First-principles data

monoclinic Ni2Zr3Hf2 (space group C2/m, #12)
functional: r2SCAN
real permittivity ε′ at 633 nm: -0.24
ε2 at 633 nm: 23

orthorhombic Zn3Au5 (space group Cmmm, #65)
functional: r2SCAN
real permittivity ε′ at 633 nm: -15
ε2 at 633 nm: 10